DFT results

| Formula | Symmetry | Case | Functional | Remark | Result |
|---|---|---|---|---|---|
| formation of H$_2$O and Si(OH)(SiH$_3$)$_3$ from H$_2$O$_2$ and SiH(SiH$_3$)$_3$ in aqueous solution | - | undissociated molecules at 1 mol/L in pure water, no explicit solvent | LC-ωPBE-D3(BJ)/SMD//B3LYP-D4 | checked against only a few measurements | reaction free energy at 25 °C -392.3 kJ/mol |
| aqueous oxidation of the Si-Si bond of SiH2(OH)-Si(GeH3)3 (a cluster model of SiGe) by HO2⁻ | - | 3 further explicit waters, etchant at 1 mol/L, multistep oxidation | ωB97M-V/SMD//B3LYP-D4 | this method missed its lab check | activation free energy at 25 °C (largest rise from the reactants or any earlier minimum) 28.4 kJ/mol; log10 of the per-bond transition state theory rate in s⁻¹ at 25 °C in 1 M etchant 7.8; log_10 of the per-bond second-order Eyring rate constant (M⁻¹ s⁻¹) at 25 °C in the dilute limit 9.6 |
| HfO$_2$ (polar orthorhombic, No. 29) doped with Y on 12.5% of cation sites and F on 6.25% of anion sites | - | stress-free, one quasi-random Hf28Y4O60F4 cell | r2SCAN+rVV10 | not checked against measurements | arithmetic mean of the Voigt and Reuss bulk moduli 220 GPa; modulus of rigidity (Hill average) 109 GPa |
| cation-codoped polar orthorhombic ZrO$_2$ containing Y (6.25% of cation sites) and Nb (6.25% of cation sites) | - | (001) film at +2% biaxial strain, one quasi-random Zr28Y2Nb2O64 cell, single domain, axis 1 the long one and 3 along the polarization as counted from fluorite | DFT (r2SCAN) | not checked against measurements | C44 75 GPa; C55 45 GPa; C66 84 GPa |
| gas-phase dissociative electron attachment e⁻ + GaMe2(SH) → GaMe2⁻ + SH | - | - | PBE0-D3(BJ)//ωB97X-D3(BJ) | not checked against measurements | thermodynamic threshold energy at 0 K 2.89 eV |
| NH_S substitutional complex in monolayer 1T-SnS$_2$ without substrate | - | - | rev-vdW-DF2 | - | favored charge state with the Fermi energy at the gap centre 0.00 e |
| the reaction MoCl4* → MoCl3* + Cl* on Mo(110) precovered with 5.3 Cl per nm² | - | 1.12 nm² cell | harmonic transition-state theory on optB88-vdW//rev-vdW-DF2 | the same calculation in rev-vdW-DF2 missed its lab check on clean surfaces' barriers; the layer rearranges into a higher form than its reference, and a lower one may exist; it may split as it lands; may be too fast, as any rise to the separated fragments isn't counted; further bonds break past the saddle | log10 of the rate constant of the forward reaction in s⁻¹ at 200 °C 5.3; log10 of the rate constant of the forward reaction in s⁻¹ at 300 °C 6.6; log10 of the rate constant of the forward reaction in s⁻¹ at 400 °C 7.6 |
| the gas-phase dissociative ionization e⁻ + PGMEA → CH3CHOC(O)CH3 + CH2OMe⁺ + 2 e⁻ | - | parent molecule: 1-methoxy-2-propyl acetate | ωB97M-V//ωB97X-D3(BJ) | - | thermodynamic threshold energy at 0 K 10.50 eV |
| free-standing (-101) slab of monoclinic (P21/c) ZrO$_2$ with 8 cation layers | - | with 1 NH3 taken up on each face per 35 Å² cell | r2SCAN+rVV10 | not checked against measurements | cation sublattice layer spacing L1–L2 (L1 at the surface, both faces averaged) 1.852 Å; cation sublattice layer spacing L2–L3 (L1 at the surface, both faces averaged) 1.968 Å; cation sublattice layer spacing L3–L4 (L1 at the surface, both faces averaged) 2.000 Å; cation sublattice layer spacing L4–L5 (L1 at the surface, both faces averaged) 1.963 Å |
| the gas-phase dissociative ionization e⁻ + VCl3(NMe2) → VCl2(NMe2) + Cl⁺ + 2 e⁻ | - | - | r2SCAN-D4//ωB97X-D3(BJ) | not checked against measurements | thermodynamic threshold energy at 0 K 16.84 eV |
| amorphous multicomponent oxide with In, Ga and Zn cations in a mole ratio of 1:3:2 | - | O atom (bonded to 1 In, 1 Ga and 1 Zn; 3.09 Å from the defect) at an O vacancy holding two H (charge +2; as one H on metal and a hydroxyl; the missing O was bonded to 2 In and 1 Ga; nearest metals Ga at 1.9 Å, In at 2.1 Å, In at 2.2 Å, Ga at 3.2 Å and Ga at 3.2 Å) | HSE06 on r2SCAN geometries | such values missed their lab check; a learned potential made the glass | C_Q (e²qQ/h) of ¹⁷O 4.80 MHz |
| gas-phase reaction SiHCl$_3$ + CH$_3$CH(CH$_3$)OH → SiHCl$_2$OCH(CH$_3$)$_2$ + HCl | - | - | transition-state theory with Eckart tunneling on r2SCAN-D4//ωB97X-D3(BJ) | the same calculation in ωB97M-V missed its lab check on rates | log10 rate constant (cm3 molecule-1 s-1, 100 °C, high-P limit) -20.3; log10 rate constant (cm3 molecule-1 s-1, 200 °C, high-P limit) -19.3; log10 rate constant (cm3 molecule-1 s-1, 300 °C, high-P limit) -18.6; log10 rate constant (cm3 molecule-1 s-1, 400 °C, high-P limit) -18.2 |
| SiMe3(NMe2) adsorbed on bare W(110) | - | coverage 0.88 per nm², intact | RPA@PBEsol//r2SCAN+rVV10 | not checked against measurements | energy of adsorption, negative when adsorption is favorable -0.94 eV |
| CH3CHCH adsorbed on Ru(10-11) | - | - | rev-vdW-DF2 | - | q$_{Bader}$(ads) -0.39 e; ΔΦ upon adsorption (1 adsorbate per 0.93 nm²) -0.55 eV; top harmonic vibrational frequency of the adsorbed species 3017 cm^-1 |
| cluster of 5 Ir atoms on freestanding single-layer MoS$_2$ with one S vacancy per 16 top-layer S sites | - | lowest form found, unreacted with the surface | rev-vdW-DF2 | the same calculation in r2SCAN+rVV10 missed its lab check; rests on an intact structure that is metastable against reacting with the surface | formation energy per atom with respect to bulk metal 2.16 eV; mean adsorption energy per atom relative to free atoms (positive = exothermic) 5.55 eV |
| gas-phase reaction Sc(NiPr2)3 → ScH(NiPr2)2 + iPrN=CMe2 | - | - | ωB97M(2)//PBE0-D3(BJ) | not checked against measurements; the saddle lies below the separated products | ΔH‡ (298 K), one step 89.6 kJ/mol |
| C | #227 | interstitial B (B$_\text{i}$), charge +1, Cs but nearly C2v symmetry, local vibrational mode: the highest of 2, mainly a stretch of C-B | HSE06 at r2SCAN's lattice | the structure may be metastable in r2SCAN | wave number within the harmonic approximation 1832 cm^-1 |
| single F atom inserted into amorphous WN | - | mean over cells, no tunneling | RPBE + harmonic transition-state theory on rescaled r2SCAN geometries and vibrations | not checked against measurements; a cell of the glass isn't fully settled; for H in metallic glasses such barriers are mostly above the measured ones; a learned potential made the glass; may be off by several orders of magnitude | log10 diff. coeff. (m²/s) at 25 °C -50.2; log10 diff. coeff. (m²/s) at 100 °C -41.4; log10 diff. coeff. (m²/s) at 400 °C -26.0 |
| electron-impact ion-pair formation from gas-phase W(C$_6$H$_6$) giving C$_6$H$_6$⁺ + W⁻ | - | - | r2SCAN-D4//ωB97X-D3(BJ) | not checked against measurements; a ground state's spin is unsure | thermodynamic threshold energy at 0 K 10.10 eV |
| H$_2$O(ads) on surface-fluorinated wurtzite-structure ZnO(10-10) with 11.9 F per 100 Å² | - | coverage 0.75 per nm², intact | rev-vdW-DF2//r2SCAN+rVV10 | not checked against measurements; the surface is metastable, as it has a lower form | energy of adsorption, negative when adsorption is favorable -0.70 eV |
| amorphous multicomponent oxide with In, Ga and Zn cations in a mole ratio of 4:2:3 | - | O atom (bonded to 2 In and 1 Ga; 3.73 Å from the defect) at an O vacancy holding one H (charge -1; as H on metal; the missing O was bonded to 3 In; nearest metals In at 1.4 Å, In at 2.1 Å, In at 2.3 Å, Zn at 2.9 Å and Zn at 3.3 Å) | LAK on r2SCAN geometries | such values missed their lab check; a learned potential made the glass; it may ionize in a larger cell; metals trap two of the electrons, and in HSE06 such forms are almost never as stable as charge +1 | C_Q (e²qQ/h) of ¹⁷O 4.51 MHz |
| V_OH defect (one H inside an O vacancy) in a-In-Ga-Zn-O with In:Ga:Zn = 3:1:2 | - | mean over sites | DD-PBE0 + transition-state theory with r2SCAN prefactors | a learned potential made the glass; not checked against measurements; in r2SCAN it would probably ionise first at some sites | log10 of the jump rate in Hz at 100 °C, lowest-barrier H hop between metal neighbours, charge state +1 -8.4; log10 of the jump rate in Hz at 250 °C, lowest-barrier H hop between metal neighbours, charge state +1 -2.4; log10 of the jump rate in Hz at 400 °C, lowest-barrier H hop between metal neighbours, charge state +1 1.0 |
| Zr(NMe2)4 adsorbed on amorphous HfO2 with 6.7 OH per nm² | - | coverage 0.84 per nm², intact | r2SCAN+rVV10 | not checked against measurements; one small patch, and a learned potential made the glass; at best metastable, as a reacted form is lower in r2SCAN+rVV10; a bond of the surface opens | energy of adsorption, negative when adsorption is favorable -2.20 eV |
| gaseous ZnCl(O2CH)⁻ | - | doublet, anion of: chloro(formato)zinc | ωB97X-D3(BJ) | - | net Hirshfeld charge on the Zn atom 0.09 e; net Hirshfeld charge on the Cl atom -0.51 e; Hirshfeld charge on the formato ligand -0.59 e; Hirshfeld spin population on the Zn atom 0.81; Hirshfeld spin population on the Cl atom 0.09; Hirshfeld spin population on the formato ligand 0.10 |
| hydroxylated (101) face of α-cristobalite SiO$_2$ with 4.9 OH nm⁻² present as single silanols | - | band of the O-H stretch of weakly hydrogen-bonded OH bonded to Si (3 modes per cell) at the reacting site before the step O-H* + Hf(OMe)4 → O-Hf(OMe)3* + MeOH, 1.6 nm² cell | r2SCAN+rVV10 | such values missed their lab check in r2SCAN+rVV10 | harmonic freq. (intensity-weighted avg.) 3696 cm^-1; harmonic vibrational frequency upon H-to-D isotopic substitution 2692 cm^-1 |
| the gas-phase dissociative ionization e⁻ + SiF2Br → SiF2⁺ + Br + 2 e⁻ | - | - | ωB97M-V//ωB97X-D3(BJ) | not checked against measurements | thermodynamic threshold energy at 0 K 12.48 eV |
| monoclinic (P21/c) Hf0.5Zr0.5O2 with Si on 6.25% of the cation sites | - | stress-free, one quasi-random Hf15Zr15Si2O64 cell | r2SCAN+rVV10 | - | density ρ 7.704 g cm⁻³; effective phonon frequency of the polar modes 353 cm^-1 |
| diamond cubic Si | #227 | interstitial N (N$_\text{i}$), net spin 1 μB at charge 0 and 0 μB at charge -1, in a metastable form at charge 0 | DFT (r2SCAN) | this method missed its lab check | (0/-1) CTL above the VBM 0.15 eV; (0/-1) CTL below the CBM 0.62 eV |
| Cl substituting for Si at the coincidence interface of B20 CoSi(001) with bcc Ta(110) | - | one solute atom per 1.15 nm², matched at 6:15 surface cells, rotated by 1°, Ta strained by 2.7% and -3.2% | DFT (PBEsol) | the same calculation in r2SCAN missed its lab check; an idealized interface, with no sites tried inside the Ta; the interface was relaxed in a higher electronic state; the conductor would break within itself first | change in Griffith work of interfacial separation per solute atom (Rice-Wang, negative if embrittling), solute on the CoSi fracture surface -2.21 eV |
| gas-phase dissociative ionization e⁻ + Sb(vinyl)2 → Sb(vinyl)⁺ + C2H3 + 2 e⁻ | - | - | B2GP-PLYP-D3(BJ)//ωB97X-D3(BJ) | not checked against measurements | thermodynamic threshold energy at 0 K 10.45 eV |
| β-Si$_3$N$_4$ | - | C-C pair (C$_\text{Si}$–C$_\text{Si}$), charge +1, spin 1/2, about Cs symmetry, nucleus: Si with 4 N at 1.72 to 1.76 Å, 3.11 Å from the atom with the most spin, mean of 2 alike | r2SCAN on HSE06 geometries | - | spin density integrated over the atom's Voronoi cell 0.000 electrons |
| hydrogen interstitial in low-density a-InGaZnO$_4$ with a density of 4.75 g cm⁻³ | - | 168-atom sample no. 1, Fermi level at the conduction band minimum, against ½H2 | HSE06 (relaxed in HSE06) | a learned potential made the glass; the activation energy is too high, to judge by measurements | combined formation (lowest) and long-range migration energy, E$_f$ + E$_b$, in the +1 charge state 0.56 eV |